1. Fr2Te3 (space group Cmc21), (110) face, t_film = 20.8 Å: HSE06 electron affinity χ 2.9 eV
2. TlCu3Se2, (100) film, about 14 Å thick: HSE12s electron affinity χ 3.7 eV
3. CsBr2 (space group I4/mmm), (110) face, t_film = 13.8 Å: GGA-PBEsol electron affinity χ 3.6 eV
4. YAgS2 (space group C2/m), (100) face, t_film = 13.0 Å: r²SCAN electron affinity χ 2.7 eV
5. BaS3 (space group Aea2), (010) surface, 8.6 Å film: r²SCAN electron affinity χ 3.1 eV
6. LuBiO4 (space group P2/c), (001) face, t_film = 10.8 Å: GGA-PBEsol electron affinity χ 6.5 eV
7. SrAs (space group P-6m2), (11-20) face, t_film = 9.6 Å: r²SCAN+SOC electron affinity χ 2.3 eV
8. Sn2S3Se (space group P-1), sheet, 2-layer-thick film: SCAN+rVV10 electron affinity χ 5.3 eV
9. Cd2OS (space group I-42d), (110) face, t_film = 3.9 Å: LDA electron affinity χ 4.4 eV
10. Pd2GeO6, neutral O vacancy (next to 1 Ge and 2 Pd) in a sheet, 27-atom cell: LAK (remark: doubtful) electron affinity χ 6.4 eV
11. Sr2GeO4 (space group P21/m), (100) face, t_film = 10.8 Å: GGA-PBEsol electron affinity χ 2.5 eV
12. InSe2 (space group C2/m), sheet, 1 layer thick: rVV10 electron affinity χ 5.2 eV
13. La2GeS5 (space group Pbam), (100) surface, 7.7 Å film: optB88-vdW electron affinity χ 5.6 eV
14. Y2O3, (001) film, about 13 Å thick, with Sc for the outermost Y: HISS electron affinity χ 1.3 eV
15. Zn2SnSiAs4 (space group I-42m), (100) surface, 8.5 Å film: HISS electron affinity χ 4.8 eV
16. YLuS3 (space group Cmcm), (110) surface, 3.6 Å film: r²SCAN electron affinity χ 4.4 eV
17. GeSi5 (space group Pmn21), (010) surface, 11.6 Å film, hydrogen-capped: GGA-PBEsol electron affinity χ 3.8 eV
18. Ag2BrI (space group P63mc), sheet, 1 layer thick: PBE0@PBE (remark: doubtful) electron affinity χ 3.7 eV
19. K2Se5 (space group C2/m), (010) face, t_film = 12.4 Å: r²SCAN electron affinity χ 3.6 eV
20. NaTaOCl4 (space group C2/m), sheet, 1 layer: rev-vdW-DF2 electron affinity χ 5.2 eV
21. Ga5PAs3Sb (space group Cm), (010) surface, 8.1 Å film: HSE06 electron affinity χ 3.8 eV
22. NaMg2InSe4 (space group I-42m), (100) face, t_film = 9.4 Å: r²SCAN+D3(BJ) electron affinity χ 3.9 eV
23. CsIBr2 (space group R-3m), (11-20) face, t_film = 16.1 Å: WC electron affinity χ 4.0 eV
24. KIrS2, (11-20) film, ~11 Å thick, indexed on the ordered crystal's axes, outermost K replaced by Cs: HSE06 electron affinity χ 1.8 eV
25. In3Ga3STe5 (space group Cm), sheet, 2-layer-thick film: LDA (remark: doubtful) electron affinity χ 4.3 eV
26. CoCl3, neutral vacancy on the cobalt sublattice (VCo) in a sheet, supercell of 32 atoms: r²SCAN electron affinity χ 7.2 eV
27. CdHgZnS3 (space group P21), (100) surface, 12.0 Å film: BEEF-vdW electron affinity χ 4.7 eV
28. Zn2TaN3 (space group Cmc21), (100) face, t_film = 9.7 Å: HISS electron affinity χ 2.7 eV
29. scheelite-type CsTcO4 (space group I41/a), (001) face, t_film = 13.9 Å: HSE06 electron affinity χ 3.2 eV
30. NaC (space group Immm), (010) face, t_film = 10.8 Å: HLE17 electron affinity χ 1.9 eV
31. ScWN3 (space group P21/m), (010) face, t_film = 5.2 Å: optB88-vdW electron affinity χ 3.2 eV
32. SnGe2Si2 (space group C2/m), (001) face, H-terminated 11.0 Å slab: HSE06 electron affinity χ 3.4 eV